r2SCAN+rVV10 run on clean Ir(100) surface after uptake of 6.8 F atoms/nm², reaction F(g) → F(surface), surface unit cell of 1.18 nm² (remark: this method missed its lab check) finished: mean reaction energy (from zero up to this coverage) = -3.85 eV